Simulation summary

According to r²SCAN+rVV10, a neutral platinum-site vacancy (next to 6 Se) in Pt3TeSe5 (space group Cm) (27-atom cell, from the pure elements) (remark: doubtful: it includes the strain energy of another functional's geometry) has an E_f of 2.32 eV.
According to DFT-PBEsol, a neutral hafnium-site vacancy (site 1 of 3) in HfZrN2O (space group Cm) (30-atom cell, from the pure elements) has an E_f of 9.34 eV.